Within SevenNet-0+D3(BJ) (machine-learned potential), InAl2As2Bi (Pm) is found to have a min. optical phonon freq. at Γ (imag. as negative) of 21.20 cm^-1.

the lanthanum silver oxide La4Ag2O (I4/mmm) was studied in HSE06, where its cell volume per atom equals 27.7 Å³ per atom.

Within GGA-PBEsol, MgSc2In (P4/mmm) is found to have a bulk modulus of 64 GPa.

Within r²SCAN, the sodium selenide NaSe3 (Imm2) is found to have a min. optical phonon freq. at Γ (imag. as negative) of 65.27 cm^-1.

Ag2CdGeTe2Se2 (C2) was studied in PBE0, where its E_mix (ref. Ag2CdGeTe4 and Ag2CdGeSe4, both I-42m) equals 6.643 meV atom⁻¹.

Within r2SCAN+D3(BJ), BiSbSTeSe (Cm) (+2% equibiaxial strain in (100), other strain components zero) is found to have a strain energy of 6.184 meV atom⁻¹ and an avg. in-plane stress (+ = tension) of 1.568 GPa.

TiTaWRu intermetallic (P4mm) was studied in r²SCAN, where its cell volume per atom equals 15.7 Å³ per atom.

Within PET-OMat-S (machine-learned potential), InSiCN (P3m1) is found to have an elastic constant C44 of 90.86 GPa, a ν_VRH of 0.223, an empirical Vickers hardness estimate of 16.06 GPa, a longitudinal acoustic velocity (polycrystalline average) of 7.401 km s⁻¹, a speed of sound (shear waves, polycrystal) of 4.419 km s⁻¹ and a Debye temperature Θ_D from the average sound velocity of 621.2 K.

Within HSE06, MgCu4Sn (F-43m) is found to have a calculated E_g of 0.00 eV.

Within HSE06, the lithium lutetium ruthenium oxide LiLu2RuO6 (P2_1/c) (-1.6% [010] uniaxial strain) is found to have a magnetic moment of 0.30 Bohr magnetons per atom.

Within r²SCAN, BeCdGeTe4 (I-4) is found to have a min. optical phonon freq. at Γ (imag. as negative) of 53.42 cm^-1.

Within vdW-DF3-opt1, KHI2 (I4/mcm) is found to have an electron band mass of 0.80 mₑ.